We ran r2SCAN+rVV10 on MgRuCoSi (F-43m) and found that its density of electronic states g(E) within roughly 0.4 eV on either side of the Fermi level is 0.507 states/eV per atom. When stannite-type copper zinc tin sulphide is calculated with HSE06, the calculated largest E<sub>g</sub> near the Fermi energy is 1.261 eV and the calculated energy gap between occupied and unoccupied states is 1.261 eV. We ran PBEsol on Ba<sub>6</sub>In<sub>4</sub>O<sub>10</sub>TeSe (I4/mmm) and found that its mean atomic volume is 18.9 Å3/atom. When strontium zirconium trioxide(001) (C2/c) (d<sub>slab</sub> = 8.3 Å) is calculated with PBEsol, the surface energy γ is 0.94 J m-2. We ran LDA on SrCu<sub>2</sub>O<sub>3</sub> (Pmmn) and found that its density of electronic states g(E) within roughly 0.4 eV on either side of the Fermi level is 0.300 states/eV per atom. We ran WC on Bi-site Sb in Mg<sub>2</sub>InBi (P4/mmm) (1 in every 8 substituted) and found that its density of electronic states g(E) within roughly 0.4 eV on either side of the Fermi level is 0.382 states/eV per atom. When the (001) surface of Zr2Ag4Zn3 (Fmmm) (13.4 Å film) is calculated with r2SCAN, the electron work function is 4.52 eV. We ran r2SCAN+SOC on the (110) surface of Ag8Zn2Ga (C2/m) (7.8 Å film) (remark: doubtful: it includes the strain energy of another functional's geometry) and found that its surface energy γ is 1.06 J m-2.